crystal	space group	case	functional	remark	result	experimental value
AuHf	P4/nmm	-	HSE06 hybrid DFT	-	density of states within about 0.4 eV of the Fermi level 0.367 states/eV per atom	-
MoNiAu2	P4mm	-	PET-OMat-S (machine-learned potential)	-	elastic constant C44 34.87 GPa; Poisson's ratio (Hill average) 0.389; longitudinal speed of sound in a polycrystal 3.851 km/s; transverse speed of sound in a polycrystal 1.639 km/s; elastic Debye temperature 221.4 K	-
monoclinic ordered In0.4Ga0.6P0.2As0.8	Cm	point defect Sn_In (next to 3 As and 1 P), 1/6 substitution	HSE06 hybrid DFT	doubtful: it includes the strain energy of another functional's geometry	substitution energy 1.51 eV	-
CaCu2As2	P4/nmm	(100) surface, 8.2 Å film	r2SCAN meta-GGA	-	work function 4.31 eV	-
V7Cr	I4/mmm	-	r2SCAN meta-GGA	-	lattice constant a 4.182 Å; lattice constant c 11.87 Å; density 6.535 g/cm³; mean distance to the nearest neighbour 2.552 Å; shortest distance between two atoms 2.545 Å	-
AgHgPS4	Pc	neutral P-on-Hg antisite, 28-atom cell, from the pure elements	AM05	doubtful: it includes the strain energy of another functional's geometry	formation energy 1.92 eV	-
Hf2B3C	Imm2	-	mBEEF	-	density of states within about 0.4 eV of the Fermi level 0.265 states/eV per atom	-
tetragonal Ca-Pt-Au compound Ca4PtAu	P4/mmm	(101) facet, 16.2 Å thick film	DFT-LDA	doubtful: it includes the strain energy of another functional's geometry	surface energy 0.60 J/m²	-
rhombohedral La-Rh-Al compound La2Rh3Al	R-3m	point defect Rh_La⁰, 24-atom host supercell	LAK	-	density of states within about 0.4 eV of the Fermi level 0.457 states/eV per atom	-
tetragonal Sc4SiTe3	I4/mmm	point defect Ni_Si, 1/4 substitution	DFT (PBEsol)	-	substitution energy 1.49 eV	-
Pd4CuIn3	P4/mmm	Cd substituting for Pd (8-fold site), 1 in 16	DFT-LDA	-	density of states within about 0.4 eV of the Fermi level 0.346 states/eV per atom	-
ReO3-type WO3	-	point defect Ir_W, 1/8 substitution	r2SCAN+rVV10	doubtful: the moment doesn't fit the electron count, so bands are partly filled on this k-mesh	computed gap between filled and empty levels 0.000 eV	-
rhombohedral potassium iridium sulfide KIrS2	R-3m	(11-20) facet, 9.3 Å thick film	r2SCAN meta-GGA	-	ionization energy 3.58 eV	-
MnZnFe4O8	F-43m	neutral Mn-on-Fe antisite, 28-atom cell	DFT (PBEsol)	-	mean outward shift of the defect site's first shell of neighbours 0.004 Å; largest shift of a host atom 0.033 Å	-
tetragonal Mg-Y-Sc compound MgY5Sc4	P4/mmm	point defect v_Y⁰ (site 3 of 3), 40-atom supercell, elemental reference states	MACE-MPA-0 (machine-learned potential)	-	formation energy 1.71 eV	-
rhodium manganese telluride RhMn3Te8	-	atomically thin sheet	r2SCAN meta-GGA	-	density of states within about 0.4 eV of the Fermi level 0.326 states/eV per atom; spin polarisation near the Fermi level 32.53 %; largest spin moment on one atom 3.204 μB	-
Pt2Al3	P-3m1	In substituting for Pt, 5.56% In	optB88-vdW	-	density of states within about 0.4 eV of the Fermi level 0.169 states/eV per atom	-
FePdSb4	P21/c	-	TM	-	density of states within about 0.4 eV of the Fermi level 0.620 states/eV per atom	-
monoclinic indium bismuth sulfide InBiS2	C2/m	-	DFT (PBEsol)	-	formation energy -0.45 eV per atom	-
rhombohedral ordered Ta0.5Nb0.5C	R3m	(11-20) facet, 4.6 Å thick film	HSE06 hybrid DFT	-	computed band gap 0.00 eV	-
orthorhombic SnAg2SeTe2	Cmc21	-	HISS+SOC	-	computed band gap 0.73 eV	-
tetragonal Ag-Cu compound Ag3Cu	P4/mmm	(110) facet, 4.0 Å thick film	DFT (PBEsol)	doubtful	density of states within about 0.2 eV of the Fermi level 0.277 states/eV per atom	-
trigonal SnHfS2Te2	P3m1	point defect v_S⁰ (site 1 of 4), 36-atom host supercell	optB88-vdW	-	density of states within about 0.4 eV of the Fermi level 0.432 states/eV per atom	-
K2TiBr4I2	C2/m	(001) surface, 6.2 Å film	HSE12	doubtful: it includes the strain energy of another functional's geometry	surface energy 0.04 J/m²	-
tetragonal gallium arsenide GaAs	P42/mnm	(100) facet, 10.4 Å thick film	r2SCAN+D3(BJ)	-	ionization energy 5.26 eV	GaAs (F-43m): ionisation energy 5.23 eV ((100) face, c(4x4) reconstructed surface, UPS)
Ti3Fe2Ga	P4/mmm	(110) surface, 6.2 Å film	r2SCAN meta-GGA	-	computed band gap 0.00 eV	-
monoclinic ZnN2H4Te	P21	point defect v_H⁰ (site 3 of 4), 32-atom host supercell	DFT-LDA	-	net spin moment of the cell 1 μB	-
triclinic silver palladium tin fluoride Ag2PdSnF8	P-1	-	SevenNet-0 (machine-learned potential)	doubtful: it relaxed to a cell whose proportions differ from the given one's by over 8%	shear modulus (Hill average) 6.99 GPa; Young's modulus (Hill average) 19.61 GPa; Poisson's ratio (Hill average) 0.403; longitudinal speed of sound in a polycrystal 2.972 km/s; transverse speed of sound in a polycrystal 1.197 km/s; elastic Debye temperature 157.5 K	-
monoclinic thallium iron sulfide Tl2Fe3S4	C2/m	point defect Fe_Tl⁰, 36-atom host supercell	r2SCAN meta-GGA	-	mean outward shift of the defect site's first shell of neighbours -0.121 Å; largest shift of a host atom 0.540 Å	-
Ba2Mg2Sb2O	P63/mmc	neutral Ba vacancy (6-fold site), 42-atom cell	TASK	doubtful: the moment doesn't fit the electron count, so bands are partly filled on this k-mesh	net spin moment of the cell 1.219 μB; largest spin moment on one atom 0.073 μB	-
rhombohedral Ba-Pd-Ag-Zn compound BaPdAgZn	R3m	-	HSE06 hybrid DFT	-	density of states within about 0.2 eV of the Fermi level 0.351 states/eV per atom; mean Fermi velocity 6.763 10⁵ m/s	-
Ba-Pt compound Ba2Pt	-	(11-20)-oriented film, slab thickness of about 9 Å	r2SCAN meta-GGA	-	computed band gap 0.00 eV	-